Calculated properties

* orthorhombic Y$_{2}$GaSn$_{2}$As (No. 38): PBE average volume per atom 24.2 Å³/atom